Calculated properties

When the etch step (*O)3Si(CH3) + HF(g) + HF(g) → (*O)2SiF(CH3) + *OH + HF(g) (HF breaking the Si-O back bond, with a second HF as the proton's relay) on (101) α-cristobalite SiO<sub>2</sub> bearing 4.9 CH<sub>3</sub> groups bonded to Si per nm² (simulation cell of 1.63 nm²) is calculated with RPBE//r²SCAN+rVV10 (remark: r2SCAN+rVV10 missed its lab check on barriers; a higher saddle may lie on the way; the saddle covers only a later part of the step), the activation barrier (from the adsorbed state) is 1.67 eV and the transition-state energy (relative to the separated reactants) is 1.26 eV.
We ran rev-vdW-DF2//r²SCAN+rVV10 on the reaction Ga-N-H* + Ti(NMe2)4 → Ga-N-Ti(NMe2)3* + HNMe2 (next cycle's ligand exchange; following N-H* + GaMe3 → N-GaMe2* + CH4 and then N-GaMe2* + NH3 → N-GaMe(NH2)* + CH4 and then N-GaMe(NH2)* + NH3 → N-Ga(NH2)2* + CH4; the grafted Ga is bonded to one N and one NH2 of the surface) on NH<sub>2</sub>/NH-terminated β-Si<sub>3</sub>N<sub>4</sub>(0001) (6.0 and 6.0 nm⁻², respectively) (in-plane supercell area of 1.50 nm²) (remark: r2SCAN+rVV10 missed its lab check on barriers) and found that its activation barrier (from the adsorbed state) is 0.76 eV, its transition-state energy (relative to the separated reactants) is 0.03 eV, its reverse barrier (from the adsorbed products) is 0.50 eV and its overall barrier (largest rise from any state to a later one, desorption included) is 0.76 eV.